DFT results

Ni2ZnIn (Fm-3m, cubic) | DFT-r2SCAN | cell volume per atom: 13 Å³ per atom